Simulation summary

SrHfIr2Al (I-4m2, #119); HSE06; calculated energy band gap 0.00 eV